{"formula": "LaEuO2I2", "sg": "Pmma", "xc": "PBEsol with Hubbard-I f levels", "calculated band gap in the Hubbard-I approximation (zero or set by a 4f level) [eV]": 2.3}
{"formula": "CeB2C2", "sg": "P4/mbm", "xc": "PBEsol with Hubbard-I f levels", "calculated band gap in the Hubbard-I approximation (zero or set by a 4f level) [eV]": 0.0}